Calculations on N on O's site next to N on O's site in rutile SnO2 (space group P42/mnm) (charge +1, spin 1/2, about C1 symmetry, nucleus: Sn with 5 O at 2.05 to 2.07 Å and 1 N at 2.23 Å, 3.24 Å from the atom with the most spin) with PBEsol on HSE06 geometries (remark: this charge is never the stable one; the isotropic part lacks core polarization) yield an isotropic component of the tin-119 hyperfine tensor of -888 MHz and a ¹¹⁹Sn dipolar hyperfine coupling T (A∥ = a_iso + 2T) of -38.0 MHz.